Calculated properties

BEEF-vdW gives DyGa3 [Pm-3m] (remark: 4f levels left out) a computed band gap of 0.00 eV. PBE predicts that the (001) face of WV [No. 129] has a surface energy of 3.08 J/m². r2SCAN+rVV10 gives InMgCl₃ [No. 148] a magnetic moment of 0.00 μB per atom. r2SCAN gives Na-doped SnS (10^18.68 cm⁻³) grown at 340 °C with an anion share of 1 (remark: an upper limit) a log10 of the compensating charge per cm³ of 12.